Pt(CH2CHCH2)2 adsorbed on Si-terminated PtSi(011) (axes b < a < c) carrying 17.7 preadsorbed Pt per nm², slab cell with a surface area of 1.58 nm² by rev-vdW-DF2 (remark: the surface itself rearranges) => shortest bond from adsorbate Pt to surface Pt 2.65 Å, shortest bond from adsorbate C to surface Pt 2.06 Å, longest C-C bond length within the adsorbate 1.47 Å, longest Pt-C bond length within the adsorbate 2.15 Å